Simulation summary

When KSeO₂Br in P2₁/m is calculated with SevenNet-0 (machine-learned potential), the lowest ω_opt(Γ) (< 0 if imaginary) is 27.84 1/cm.

We ran PET-OMat-S (machine-learned potential) on tetragonal monostrontium ruthenate in I4/mcm (+0.5% biaxial strain in the (110) plane) and found that its lowest ω_opt(Γ) (< 0 if imaginary) is -82.49 1/cm.

We ran r2SCAN on Sc₃Bi₂S in Immm and found that its lowest ω_opt(Γ) (< 0 if imaginary) is 35.47 1/cm.

We ran r2SCAN on Pb₃Sn₂S₂Se₃ in R3m (-0.5% biaxial strain in the (11-20) plane) and found that its lowest ω_opt(Γ) (< 0 if imaginary) is -34.36 1/cm.